Simulation summary

Q: What does DFT-PBEsol give for Zr2TaTiSi4 [Pm] (1 + 1 superlattice)?
A: The mean separation ⟨d⟩ between titanium and its 7 closest neighbors is 2.640 angstrom and the mean separation ⟨d⟩ between tantalum and its 7 closest neighbors is 2.653 angstrom.